Calculated properties

GeSSe, 2D sheet by HSE06+SOC (remark: doubtful) → ionization potential 6.4 eV
ScYAl<sub>2</sub>O<sub>6</sub> (space group #164), 10 GPa by PBE → hole mass (harmonic mean over directions) 1.166 m_e